{"formula": "AlHf4P", "sg": "P4/mcc", "case": "(101) face, 6.1 Å thick", "xc": "DFT-HSE06", "calculated band gap [eV]": 0.00}
{"formula": "PbSe2 (lead diselenide)", "sg": "Pnnm", "case": "neutral interstitial Pb, 24-site supercell", "xc": "DFT (LDA)", "calculated widest gap near the Fermi level [eV]": 0.573, "calculated gap between filled and empty levels [eV]": 0.573}
{"formula": "GaRhV2", "sg": "I4/mmm", "case": "(100) face, 10.3 Å thick", "xc": "HSEsol", "calculated band gap [eV]": 0.00}
{"formula": "AgAlS2 (silver aluminium sulfide)", "sg": "P3m1", "case": "Sn dopant on a S site (4-fold site), on 1 of 18 sublattice sites", "xc": "PBEsol+SOC", "net spin moment of the cell [μB]": 0.005, "largest spin moment on one atom [μB]": 0.000}
{"formula": "Al3Cu2", "sg": "P-3m1", "case": "Ir dopant on an Al site (11-fold site), on 1 of 18 sublattice sites", "xc": "optB86b-vdW", "density of states within about 0.4 eV of the Fermi level [states/eV per atom]": 0.236}
{"formula": "CuY2Se", "sg": "Cmcm", "case": "(100) face, 11.6 Å thick", "xc": "DFT-r2SCAN", "density of states within about 0.2 eV of the Fermi level [states/eV per atom]": 0.694}
{"formula": "Pt7Mg3", "case": "(100) surface slab, approx. thickness: 14 Å, orientation: {110} (parent cubic basis)", "xc": "DFT-HSE06", "calculated band gap [eV]": 0.00}
{"formula": "Cu2ZnSnSe4 (CZTSe)", "sg": "I-42m", "case": "Re dopant on a Cu site, on 1 of 8 sublattice sites", "xc": "DFT-HSE06", "remark": "doubtful: the moment doesn't fit the electron count, so bands are partly filled on this k-mesh", "calculated widest gap near the Fermi level [eV]": 0.247, "calculated gap between filled and empty levels [eV]": 0.000, "net spin moment of the cell [μB]": 1.25, "largest spin moment on one atom [μB]": 0.490, "measured": "undoped Cu2ZnSnSe4 (kesterite, I-4): band gap = 1.0 eV (approximate value)"}
{"formula": "Ti2ZrC3", "sg": "I4/mmm", "xc": "PET-OMat-S (machine-learned potential)", "formation energy [eV/atom]": -0.81}
{"formula": "Ga2InTe3", "case": "neutral vacant Te site (site 6 of 6) in a sheet, 36-site supercell", "xc": "DFT-PBEsol", "electron affinity [eV]": 4.12}
{"formula": "PtTe5", "sg": "P2/m", "case": "(100) face, 10.2 Å thick", "xc": "HISS", "calculated band gap [eV]": 0.00}
{"formula": "PbPdF6", "sg": "R-3m", "xc": "PET-MAD-S 1.6 (machine-learned potential)", "lowest optical phonon at the zone centre (negative if imaginary) [cm⁻¹]": -88.33}